First-principles data

Calculations on a tin atom occupying a germanium lattice site in LaPd2GeSb in Cmme (substituted fraction x = 1/6) with DFT (PBEsol) yield a density of states N(E) averaged over approximately EF ± 0.4 eV of 0.432 states/eV per atom.
Calculations on a scandium atom occupying a tantalum lattice site in A15 Ta3Au (dopant: Sc, 8.33%) with hybrid DFT (HSE06) yield a density of states N(E) averaged over approximately EF ± 0.4 eV of 0.760 states/eV per atom.
With MS2, we obtain for Sc3Sn2Si3 in P-62m a density of states N(E) averaged over approximately EF ± 0.4 eV of 0.414 states/eV per atom.
Calculations on a zinc atom occupying a gold lattice site in Nb3Au2 in I4/mmm (substituted fraction x = 1/10) with hybrid DFT (HSE06) yield a density of states N(E) averaged over approximately EF ± 0.4 eV of 0.467 states/eV per atom.
With PBEsol+SOC, we obtain for a silicon atom occupying a carbon lattice site in Ti2GaC MAX phase in P63/mmc (dopant: Si, 25%) a density of states N(E) averaged over approximately EF ± 0.4 eV of 0.559 states/eV per atom.
Calculations on W3Ir2Ni in Amm2 with hybrid DFT (HSE06) yield a density of states N(E) averaged over approximately EF ± 0.4 eV of 0.557 states/eV per atom.
Calculations on a silicon atom occupying a gallium lattice site (site 3 of 3) in YCu6Ga6 in C2/m (substituted fraction x = 1/12) with DFT (r2SCAN) yield a density of states N(E) averaged over approximately EF ± 0.4 eV of 0.239 states/eV per atom.
Calculations on a lead atom occupying a chromium lattice site in PdCr2Te4 in I41/amd (substituted fraction x = 1/8) with DFT (PBEsol) yield a density of states N(E) averaged over approximately EF ± 0.4 eV of 0.510 states/eV per atom, a spin polarization ratio near the Fermi energy of 18.20 %, a total spin moment ms of the cell of 17.03 μ_B and a maximum local spin moment of 2.838 μ_B.
Calculations on a nickel atom occupying a zinc lattice site in Mg3Sc2Au2Zn in P-4m2 (substituted fraction x = 1/4) with hybrid DFT (HSE06) yield a density of states N(E) averaged over approximately EF ± 0.4 eV of 0.410 states/eV per atom.
Calculations on a zirconium atom occupying a barium lattice site in Ba4BiSe2 in I41/amd (substituted fraction x = 1/16) with DFT (r2SCAN) yield a density of states N(E) averaged over approximately EF ± 0.4 eV of 0.656 states/eV per atom.
With DFT (r2SCAN), we obtain for Pt3Ni2CuAl9 in P3m1 a density of states N(E) averaged over approximately EF ± 0.4 eV of 0.194 states/eV per atom.
Calculations on a zirconium atom occupying a titanium lattice site in TiCu2 in P6/mmm (substituted fraction x = 1/9) with hybrid DFT (HSE06) yield a density of states N(E) averaged over approximately EF ± 0.4 eV of 0.574 states/eV per atom.
Calculations on neutral tungsten on the tantalum site (site 2 of 3) in Ta2NbW3 in Cmmm (36 atoms per supercell) with DFT (LDA) yield a density of states N(E) averaged over approximately EF ± 0.4 eV of 0.662 states/eV per atom.
With SCAN+rVV10, we obtain for a tin atom occupying an antimony lattice site in Ba3MnSb2O9 in P-3m1 (substituted fraction x = 1/4) a density of states N(E) averaged over approximately EF ± 0.4 eV of 0.105 states/eV per atom, a spin polarization ratio near the Fermi energy of 89.75 %, a total spin moment ms of the cell of 8.954 μ_B and a maximum local spin moment of 4.279 μ_B.
With DFT (r2SCAN), we obtain for an antimony atom occupying a silicon lattice site in SrPt3Si2 in P6/mmm (dopant: Sb, 5.56%) a density of states N(E) averaged over approximately EF ± 0.4 eV of 0.445 states/eV per atom.
Calculations on a neutral Te-on-Sn antisite (site 2 of 2) in SnPtS3Te in Cm (24-atom cell) with MS-B86bl yield a density of states N(E) averaged over approximately EF ± 0.4 eV of 0.137 states/eV per atom.
Calculations on a neutral vacancy on the magnesium sublattice in Ba3Mg2In7 in C2/m (36 atoms per supercell) with r²SCAN+SOC yield a density of states N(E) averaged over approximately EF ± 0.4 eV of 0.444 states/eV per atom.
With hybrid DFT (HSE06), we obtain for a neutral vacancy on the platinum sublattice (site 2 of 5) in Mg3WPt12 in P4/mmm (32 atoms per supercell) a density of states N(E) averaged over approximately EF ± 0.4 eV of 0.497 states/eV per atom.
With hybrid DFT (HSE06), we obtain for a neutral silicon self-interstitial in LaRhPdSi2 in I-4m2 (25 atoms per supercell) a density of states N(E) averaged over approximately EF ± 0.4 eV of 0.383 states/eV per atom.
With hybrid DFT (HSE06), we obtain for a sulfur atom occupying a nitrogen lattice site (site 1 of 3) in ZrTi7N8 in Cmmm (substituted fraction x = 1/16) a density of states N(E) averaged over approximately EF ± 0.4 eV of 0.326 states/eV per atom.
Calculations on Hf substituting for Zr (site 2 of 2) in Zr4GaC2P in P-6m2 (6.25% Hf) with DFT (r2SCAN) yield a density of states N(E) averaged over approximately EF ± 0.4 eV of 0.355 states/eV per atom.
With rVV10, we obtain for Ga substituting for Sn in CdSnS2 in P4/mmm (1 in 8) a density of states N(E) averaged over approximately EF ± 0.4 eV of 0.197 states/eV per atom.
With DFT (LDA), we obtain for Ba3SbO6 in R-3 a density of states N(E) averaged over approximately EF ± 0.4 eV of 0.795 states/eV per atom.
With hybrid DFT (HSE06), we obtain for a neutral vacancy on the zirconium sublattice in HfZrNbN3 in P-6m2 (48 atoms per supercell) a density of states N(E) averaged over approximately EF ± 0.4 eV of 0.213 states/eV per atom.
With r²SCAN+SOC, we obtain for Pt2Au19Cu14 in R-3 (pair in the far arrangement) a density of states N(E) averaged over approximately EF ± 0.4 eV of 0.309 states/eV per atom.
Calculations on B2 NiMn in Pm-3m with DFT (PBEsol) yield a density of states N(E) averaged over approximately EF ± 0.4 eV of 0.803 states/eV per atom, a spin polarization ratio near the Fermi energy of -40.84 % and a maximum local spin moment of 3.425 μ_B.
With DFT (r2SCAN), we obtain for Ti4SiC2As in P-6m2 a density of states N(E) averaged over approximately EF ± 0.4 eV of 0.438 states/eV per atom.
With hybrid DFT (HSE06), we obtain for Hf4In2BN in P-3m1 a density of states N(E) averaged over approximately EF ± 0.4 eV of 0.295 states/eV per atom.
With DFT (PBEsol), we obtain for an indium atom occupying a mercury lattice site in Cu2HgSnS2Te2 in Fmm2 (substituted fraction x = 1/4) a density of states N(E) averaged over approximately EF ± 0.4 eV of 0.190 states/eV per atom.
Calculations on ZrCoCuSi2 in F222 with BEEF-vdW yield a density of states N(E) averaged over approximately EF ± 0.4 eV of 0.669 states/eV per atom.
With WC, we obtain for Pb substituting for Ti in Ti4O5 in I4/m (1 in 16) a density of states N(E) averaged over approximately EF ± 0.4 eV of 0.474 states/eV per atom.
With DFT (PBEsol), we obtain for a neutral Pt vacancy (next to 9 Pt and 3 Ru) in Ru3RhPt2 in P3m1 (54-atom cell) a density of states N(E) averaged over approximately EF ± 0.4 eV of 1.050 states/eV per atom.